In6As5Sb (space group Cm), (010) surface, 6.5 Å film; PBEsol; ⟨dNN⟩ 2.643 Å; film thickness t from the outermost nuclear positions 4.855 Å; shortest interatomic distance d_min 2.611 Å